First-principles data

(110)-oriented monoclinic Ta1 W5 surface (C2/m), slab thickness = 12.0 Å
functional: DFT-r2SCAN
mean distance to the nearest neighbour: 2.661 Å
distance between the film's outermost nuclei: 10.68 Å
shortest distance between two atoms: 2.560 Å